DFT results

sodium-doped SnSe with a dopant concentration of 10^19.35 cm⁻³, grown at 460 °C and anion share 1 was studied in VASP (PBEsol with hybrid band edges), where its log10 of the holes per cm³ equals 19.37, its log10 of the compensating charge per cm³ equals 14.12 and its supersaturation equals -0.195 eV.